Calculated properties

Q: What does DFT-r2SCAN give for InBa2SbO6 (space group Fm-3m, No. 225)?
A: The bulk modulus is 149 GPa.

Task: estimate the DFT-r2SCAN result for Hf9N10H2 (space group P-1, No. 2).
Answer: bulk modulus 236 GPa

Q: What does DFT-r2SCAN give for TcMo2TaSc17O36 (space group P1, No. 1)?
A: The bulk modulus is 180 GPa.

Task: estimate the r²SCAN+rVV10 result for VAg2CsSeS3 (space group P1, No. 1).
Answer: bulk modulus 22 GPa

Q: What does DFT-r2SCAN give for MoO3 (space group R-3, No. 148)?
A: The bulk modulus is 48 GPa.

Q: What does DFT-r2SCAN give for ZnThAsN (space group P4/nmm, No. 129)?
A: The bulk modulus is 83 GPa.

Q: What does r²SCAN+rVV10 give for Ba6Hf3O14 (space group C2/c, No. 15)?
A: The bulk modulus is 124 GPa.

Q: What does r²SCAN+rVV10 give for ReCu2Cl6 (space group P321, No. 150)?
A: The bulk modulus is 27 GPa.

Task: estimate the DFT-r2SCAN result for Sc6K2S9 (space group P-31m, No. 162).
Answer: bulk modulus 52 GPa

Task: estimate the DFT-r2SCAN result for Pt2FeTi (space group Pmmn, No. 59).
Answer: bulk modulus 212 GPa

Q: What does DFT-r2SCAN give for Pt7Sc16Ge8 (space group P1, No. 1)?
A: The bulk modulus is 94 GPa.

Task: estimate the DFT-r2SCAN result for NiAu7 (space group Fm-3m).
Answer: bulk modulus 159 GPa

Q: What does DFT-r2SCAN give for Ba9Nb10O30 (space group P-1)?
A: The bulk modulus is 188 GPa.

Task: estimate the r²SCAN+rVV10 result for AlLiSiTe2Se2 (space group C2, No. 5).
Answer: bulk modulus 29 GPa

Q: What does r²SCAN+U give for Mo2HfO8 (space group P-31c, No. 163)?
A: The bulk modulus is 21 GPa.

Task: estimate the DFT-r2SCAN result for GeO2 (space group I4/m, No. 87).
Answer: bulk modulus 188 GPa
Experimentally, GeO2 (rutile type, P42/mnm) has a bulk modulus of 250 GPa.

Q: What does r²SCAN+rVV10 give for HgZnGa2As2Se2 (space group Pm)?
A: The bulk modulus is 66 GPa.

Task: estimate the DFT-r2SCAN result for Ca2Mg2ThGe3O12 (space group I41/acd).
Answer: bulk modulus 137 GPa

Q: What does DFT (LDA) give for Al2BaAs2 (space group P63/mmc, No. 194)?
A: The bulk modulus is 59 GPa.

Q: What does DFT-r2SCAN give for PtCo3O (space group R-3m, No. 166)?
A: The bulk modulus is 170 GPa.

Q: What does DFT-r2SCAN give for Ru3Pb3O10 (space group I-4m2, No. 119)?
A: The bulk modulus is 152 GPa.

Q: What does DFT-r2SCAN give for Lu10Li10O19 (space group Imm2, No. 44)?
A: The bulk modulus is 109 GPa.

Q: What does DFT-PBEsol give for TiSiSe (space group P4/nmm, No. 129)?
A: The bulk modulus is 122 GPa.

Task: estimate the DFT-r2SCAN result for Al8Ge (space group I4/mmm).
Answer: bulk modulus 88 GPa